Relaxed structures from a DFT study of the aqueous cleavage of the Ge-Si bond of GeH2F-SiH3 (a cluster model of SiGe) by HF2⁻; 3 further explicit waters

They can include metastable forms and fragments. Learned potentials proposed many of the starting structures.

The reactants' complex (3 F, 1 Ge, 12 H, 3 O and 1 Si atoms, charge -1, singlet), relaxed in B3LYP-D4 in a continuum of water:
20
pbc="F F F"
F 0.677 3.351 0.058
Ge -0.188 1.705 0.075
Si -1.567 1.845 -1.866
F -1.355 -0.457 0.091
F -1.144 -1.355 2.209
O 2.432 -2.167 0.206
O 1.531 -0.88 2.566
O 0.216 -1.893 -1.517
H 1.047 0.798 0.031
H -0.843 1.806 1.459
H -1.23 0.742 -2.799
H -2.996 1.745 -1.479
H -1.349 3.142 -2.559
H -1.261 -0.951 1.247
H 1.677 -2.066 -0.415
H 2.137 -1.716 1.027
H 1.626 0.067 2.382
H 0.564 -1.04 2.51
H 0.422 -1.319 -2.27
H -0.395 -1.357 -0.956

The products' complex (3 F, 1 Ge, 12 H, 3 O and 1 Si atoms, charge -1, singlet), relaxed in B3LYP-D4 in a continuum of water:
20
pbc="F F F"
F -0.146 -1.29 -0.934
Ge -0.823 0.506 -1.16
Si 3.015 -0.959 -1.547
F -2.374 -0.111 -0.455
F -1.654 2.239 -1.201
O -1.861 0.16 2.305
O 0.329 -1.496 1.719
O -1.669 2.905 1.503
H 0.212 1.015 -0.164
H -0.79 0.398 -2.68
H 2.836 -0.706 -0.099
H 4.457 -0.827 -1.881
H 2.572 -2.332 -1.887
H 2.252 0.036 -2.337
H -1.05 -0.392 2.213
H -2.315 0.007 1.457
H 0.162 -2.404 2.012
H 0.201 -1.514 0.742
H -1.665 1.991 1.859
H -1.689 2.774 0.532

An intermediate (3 F, 1 Ge, 12 H, 3 O and 1 Si atoms, charge -1, singlet), relaxed in B3LYP-D4 in a continuum of water:
20
pbc="F F F"
F -0.679 3.106 -2.807
Ge -0.867 2.001 -1.293
Si 1.107 0.682 -1.56
F 1.683 -1.935 2.123
F 0.308 -3.231 0.841
O -1.782 -1.899 -0.1
O 0.893 0.586 2.351
O -1.265 0.679 0.666
H -2.233 1.415 -1.671
H -0.887 3.13 -0.254
H 1.76 0.996 -2.857
H 2.06 0.981 -0.461
H 0.769 -0.762 -1.524
H 0.998 -2.585 1.481
H -1.003 -2.423 0.214
H -1.718 -1.913 -1.067
H 1.223 -0.344 2.27
H 1.585 1.13 1.945
H -1.453 -0.261 0.415
H -0.496 0.645 1.289

An intermediate (3 F, 1 Ge, 12 H, 3 O and 1 Si atoms, charge -1, singlet), relaxed in B3LYP-D4 in a continuum of water:
20
pbc="F F F"
F -0.726 -0.335 -2.676
Ge 0.135 -1.319 -1.285
Si -1.617 -1.258 0.33
F 2.126 -1.219 1.988
F 1.157 -2.503 0.339
O -1.326 2.222 -1.876
O -0.567 2.34 0.807
O 1.975 1.386 1.231
H 1.341 -0.381 -1.171
H 0.355 -2.585 -2.122
H -2.755 -0.432 -0.146
H -1.111 -0.696 1.606
H -2.098 -2.642 0.573
H 1.682 -1.82 1.235
H -1.124 1.316 -2.189
H -1.061 2.223 -0.929
H 0.326 1.953 0.981
H -1.161 1.895 1.429
H 2.42 1.413 0.37
H 2.027 0.443 1.506

An intermediate (3 F, 1 Ge, 12 H, 3 O and 1 Si atoms, charge -1, singlet), relaxed in B3LYP-D4 in a continuum of water:
20
pbc="F F F"
F 0.405 -3.374 1.057
Ge 0.464 -1.739 0.352
Si -1.666 -0.02 2.436
F 1.648 -2.117 -0.972
F 1.884 1.969 0.006
O -0.496 2.053 0.104
O 1.85 0.41 -2.286
O -0.882 0.857 -2.317
H -0.819 -1.467 -0.41
H 1.262 -0.82 1.258
H -3.115 -0.482 2.565
H -1.332 -0.015 3.924
H -1.089 -1.424 2.16
H 0.829 2.008 0.089
H -0.868 1.464 0.839
H -0.766 1.62 -0.75
H 1.944 -0.509 -1.976
H 1.995 0.953 -1.481
H 0.079 0.631 -2.398
H -1.327 0.003 -2.202
